Crystal  Space group  Functional  Remark  Formation energy from the elements [eV atom⁻¹]  lab value
BAl3N3P  Amm2, orthorhombic  DFT (PBEsol)  -  -0.95  -
HfV3Ga2C2  P3m1  DFT (PBEsol)  -  -0.59  -
discandium carbide  Pnnm, orthorhombic  r2SCAN meta-GGA  -  -0.55  -
ZnCuAgSiTe4  I-4, tetragonal  PET-OMAD-S (machine-learned potential)  -  -0.10  -
strontium hexafluorozirconate  Fm-3m, cubic  PET-MAD-S 1.6 (machine-learned potential)  -  -4.13  -
Ga7NP3As3  R3m, rhombohedral  r2SCAN meta-GGA  -  -0.37  -
PdAg  I41/amd, tetragonal  HSE06 hybrid DFT  doubtful: it includes the strain energy of another functional's geometry  -0.13  -
Pb3Ge4S3Se4  R3m  BEEF-vdW  -  -0.37  -
FeGaLa2O6  R-3, rhombohedral  DFT-LDA  not the ground state; doubtful: it includes the strain energy of another functional's geometry  -2.81  -
SrCa2Tl2As4  C2/m  r2SCAN meta-GGA  -  -0.79  -
NiCo3Pd2Pt2  C2/m, monoclinic  r2SCAN meta-GGA  -  -0.06  -
AlGa3Sb2Bi2  Fmm2, orthorhombic  MS0  -  -0.06  -
Rb4SSe  P4/mmm, tetragonal  HSE06 hybrid DFT  -  -1.12  -
Mn3Pt2  P4/mmm  DFT-LDA  not the ground state; doubtful: it includes the strain energy of another functional's geometry  0.04  -
Sn2BaS3  P-3m1, trigonal  HSE06 hybrid DFT  doubtful: it includes the strain energy of another functional's geometry  -0.94  -
Sb4AsPS4  Cm, monoclinic  MS0  doubtful: it includes the strain energy of another functional's geometry  -0.11  -
calcium dioxide  Cmcm, orthorhombic  MACE-MPA-0+D3(BJ) (machine-learned potential)  -  -2.21  CaO2 (I4/mmm): formation enthalpy = -157.5 kcal/mol
Mg2Ca2Sr2As3P  Cm, monoclinic  PET-OMat-S+D3(BJ) (machine-learned potential)  -  -1.11  -
AlNi2Mo  P4/mmm, tetragonal  MACE-MPA-0 (machine-learned potential)  -  -0.32  -
SnZr2S2Se4  P3m1, trigonal  r2SCAN+D3(BJ)  -  -1.27  -
Ag2SnTe3  Imm2  r2SCAN meta-GGA  -  -0.16  -
Pb3SnLa4O4  I4mm, tetragonal  GAM  -  -1.86  -
Li2BeS2  Ibam  DFT (PBEsol)  -  -1.21  -
AlGa2InSb4  C2/m, monoclinic  DFT-LDA  -  0.05  -